Computed values

## β-sodium lithium sulfate
DD-r2SCANH results
excess of the least direct gap over the band gap by DD-r2SCANH: 0.00 eV

## KDP (monopotassium phosphate) (space group I$\bar{4}$2d)
DD-r2SCANH results
excess of the least direct gap over the band gap by DD-r2SCANH: 0.00 eV

## ThHfBr₂Cl₆ (space group C2)
DD-r2SCANH with spin-orbit coupling results
excess of the least direct gap over the band gap by DD-r2SCANH: 0.00 eV

## ZnP$_{2}$O$_{6}$ (zinc metaphosphate) (space group P2$_{1}$)
DD-r2SCANH with spin-orbit coupling results
excess of the least direct gap over the band gap by DD-r2SCANH: 0.08 eV

## LiBaSF (space group P4/nmm)
DD-r2SCANH with spin-orbit coupling results
excess of the least direct gap over the band gap by DD-r2SCANH: 0.00 eV

## K$_{2}$TlAc$_{3}$Se$_{6}$ (space group P$\bar{3}$m1)
DD-r2SCANH with spin-orbit coupling results
excess of the least direct gap over the band gap by DD-r2SCANH: 0.33 eV

## Ba$_{2}$SrUO$_{6}$ (space group R$\bar{3}$)
DD-r2SCANH with spin-orbit coupling results
excess of the least direct gap over the band gap by DD-r2SCANH: 0.03 eV

## elpasolite K2LiScF6 (space group Fm-3m)
DD-r2SCANH results
excess of the least direct gap over the band gap by DD-r2SCANH: 0.00 eV

## CsH$_{2}$P$_{3}$O$_{9}$ (space group P1)
DD-r2SCANH with spin-orbit coupling results
excess of the least direct gap over the band gap by DD-r2SCANH: 0.02 eV

## RaBaHf$_{2}$O$_{6}$ (space group Fm$\bar{3}$m)
DD-r2SCANH with spin-orbit coupling results
excess of the least direct gap over the band gap by DD-r2SCANH: 0.00 eV

## Na$_{2}$CaSbH (space group P4/mmm)
DD-r2SCANH with spin-orbit coupling results
excess of the least direct gap over the band gap by DD-r2SCANH: 0.88 eV

## CaSO$_{4}$ (anhydrous calcium sulfate) (space group I4$_{1}$/a)
DD-r2SCANH results
excess of the least direct gap over the band gap by DD-r2SCANH: 0.20 eV

## CsNaCdO$_{2}$ (space group Pnma)
DD-r2SCANH with spin-orbit coupling results
excess of the least direct gap over the band gap by DD-r2SCANH: 0.00 eV

## TlYTe$_{2}$ (space group R$\bar{3}$m)
DD-r2SCANH with spin-orbit coupling results
excess of the least direct gap over the band gap by DD-r2SCANH: 0.78 eV

## Sr$_{2}$Sb$_{2}$O$_{2}$Se$_{3}$ (space group C2/c)
DD-r2SCANH with spin-orbit coupling results
excess of the least direct gap over the band gap by DD-r2SCANH: 0.01 eV

## NaLi$_{3}$WO$_{5}$ (space group P$\bar{1}$)
DD-r2SCANH with spin-orbit coupling results
excess of the least direct gap over the band gap by DD-r2SCANH: 0.04 eV

## MgCd$_{3}$Se$_{4}$ (space group I$\bar{4}$2m)
DD-r2SCANH with spin-orbit coupling results
excess of the least direct gap over the band gap by DD-r2SCANH: 0.00 eV

## Na3Cd2Cl7 (space group R-3m)
DD-r2SCANH with spin-orbit coupling results
excess of the least direct gap over the band gap by DD-r2SCANH: 0.14 eV

## demartinite (K2SiF6) (space group P63mc)
DD-r2SCANH results
excess of the least direct gap over the band gap by DD-r2SCANH: 0.00 eV

## Rb$_{2}$Sr(O$_{2}$)$_{2}$ (space group I$\bar{4}$2d)
DD-r2SCANH with spin-orbit coupling results
excess of the least direct gap over the band gap by DD-r2SCANH: 0.19 eV

## Rb$_{2}$TeBr$_{2}$F$_{4}$ (space group I4/mmm)
DD-r2SCANH with spin-orbit coupling results
excess of the least direct gap over the band gap by DD-r2SCANH: 0.00 eV

## NaAgBiO$_{3}$ (space group Pnn2)
DD-r2SCANH with spin-orbit coupling results
excess of the least direct gap over the band gap by DD-r2SCANH: 0.00 eV

## KAgO (space group I4/mmm)
DD-r2SCANH with spin-orbit coupling results
excess of the least direct gap over the band gap by DD-r2SCANH: 0.03 eV

## Li$_{3}$AsSe$_{4}$ (space group I$\bar{4}$2m)
DD-r2SCANH with spin-orbit coupling results
excess of the least direct gap over the band gap by DD-r2SCANH: 0.04 eV